First-principles data

Cr<sub>3</sub>B<sub>2</sub> (P4/mbm, No. 127) | r2SCAN | rms displacement at 298 K (Cr, c) 0.050 Å | rms displacement at 298 K (Cr, perpendicular to c) 0.051 Å | rms displacement at 298 K (B, c) 0.061 Å | rms displacement at 298 K (B, perpendicular to c) 0.060 Å
InIrSe3 (R-3) | r²SCAN and r²SCAN+rVV10 | highest polar longitudinal frequency 232 cm-1
AlSiP (R3m, No. 160) | r²SCAN + SOC | undoped conductivity over relaxation time (a, 900 K) 0.0048 ×10¹⁸ per Ω m s | undoped conductivity over relaxation time (c, 900 K) 0.00084 ×10¹⁸ per Ω m s
SrNi<sub>2</sub>(PO<sub>4</sub>)<sub>2</sub> (P-1, No. 2) | r²SCAN+U | formation energy -2.42 eV/atom
MgV<sub>2</sub>O<sub>2</sub>F<sub>8</sub> (C2/m, No. 12) | r²SCAN+rVV10 | volume 13.8 Å³/atom
Tb<sub>3</sub>ONSe<sub>2</sub> (C2/m, No. 12) | r2SCAN | rms displacement along one axis at 298 K (Tb) 0.072 Å | rms displacement along one axis at 298 K (O) 0.078 Å | rms displacement along one axis at 298 K (N) 0.078 Å | rms displacement along one axis at 298 K (Se) 0.090 Å
ZnGaAlSe<sub>4</sub> (I-4, No. 82), negative charge carriers (e⁻) | HSE06 + SOC | Seebeck coefficient at 900 K (doping 1e+18 per cm³) -453 μV/K | Seebeck coefficient at 900 K (doping 1e+19 per cm³) -265 μV/K | Seebeck coefficient at 900 K (doping 1e+20 per cm³) -137 μV/K
Eu2PI (R-3m) | r²SCAN+rVV10 | mean on site force constant (Eu) 78 N/m | mean on site force constant (P) 95 N/m | mean on site force constant (I) 48 N/m
InPSSe3 (P1) | r²SCAN+rVV10 and r²SCAN | mean longitudinal polar phonon 22 meV
Cs2VO(P2O7) (Pnma) | r²SCAN+U and HSE06 | strongest infrared line 1209 cm-1 | strongest infrared line's intensity 1236 km/mol | total infrared intensity 8614 km/mol | highest polar longitudinal frequency 1259 cm-1
LaAsO<sub>3</sub> (P2<sub>1</sub>/m, No. 11) | r2SCAN | static dielectric constant 22.7
copper germanate (CuGeO<sub>3</sub>) (C2/m, No. 12) | r²SCAN+rVV10 | rms displacement at 298 K (O, a) 0.098 Å | rms displacement at 298 K (O, b) 0.071 Å | rms displacement at 298 K (O, c) 0.095 Å
Gd3InO6 (R-3) | r2SCAN | mean linear thermal expansion (1000 K) 7.8 ppm/K | mean linear thermal expansion (1300 K) 7.9 ppm/K
cubic strontium fluoride (Fm-3m, No. 225), T/K = 300 | r2SCAN | frequency below which heat is carried in 100 nm grains (50%) 108 cm-1 | frequency below which heat is carried in 100 nm grains (90%) 237 cm-1
Y4O(NO3)(OH)9 (P21) | r2SCAN | powder d 0.37 pm/V | largest d with pump and harmonic polarised alike 0.61 pm/V | Miller ratio 0.052 pm/V
CuMoO<sub>3</sub>F<sub>2</sub> (P2<sub>1</sub>/m, No. 11), T/K = 300 | r2SCAN | lattice thermal conductivity (a) 3.6 W/(m K) | lattice thermal conductivity (b) 2.1 W/(m K) | lattice thermal conductivity (c) 4.0 W/(m K)